Calculated properties

With r²SCAN+rVV10, we obtain for triclinic HgBe2In2Cl6 in P-1, #2 a nearest-neighbour Be–Cl distance of 1.98 Å, a nearest-neighbour In–Cl distance of 2.85 Å and a nearest-neighbour Hg–In distance of 3.05 Å.
Calculations on Y4Pd2In5 in P2/m with r2SCAN meta-GGA yield an average Y Bader charge of 1.60 e, an average Pd Bader charge of -1.44 e and an average In Bader charge of -0.71 e.
With r2SCAN meta-GGA, we obtain for orthorhombic LaMg2Al10 in Fmmm, #69 a magnitude of e²qQ/h at the Mg site of 1.44 MHz and a highest nuclear quadrupole resonance frequency of magnesium of 0.408 MHz.
Calculations on Rb2K2ZnSb2 in R-3m with r²SCAN+rVV10 yield an energy above the ground-state hull of 25 meV atom⁻¹, a cohesion energy of 2.07 eV atom⁻¹, a volumetric mass density of 2.98 g/cc and a formation enthalpy with spin-orbit coupling of -0.533 eV atom⁻¹.
Calculations on monoclinic C12H10O12Pb3 in C2/c, #15 with r²SCAN+rVV10 yield a formation energy per atom of -0.81 eV atom⁻¹.
Calculations on LiSrP in P63/mmc with r2SCAN meta-GGA yield an energy separation between the two highest valence bands of 0.00 eV.
With r2SCAN meta-GGA, we obtain for tetragonal Hf4GaGe7 in I-4m2, #119 a shortest Ge–Ge distance of 2.62 Å, a nearest-neighbour Ga–Ge distance of 2.66 Å and a nearest-neighbour Hf–Ge distance of 2.73 Å.
With r2SCAN meta-GGA, we obtain for berlinite-type GaPO4 a density-of-states mass of conduction electrons of 0.50 m_0, an effective density of states in the conduction band at 300 K of 8.9e+18 per cm³, an energy separation to the next conduction band of 1.20 eV, an effective mass of a hole (m*h) of 14 m_0, a valence band DOS mass of 26 m_0 and a Nv at 300 K of 3.3e+21 per cm³.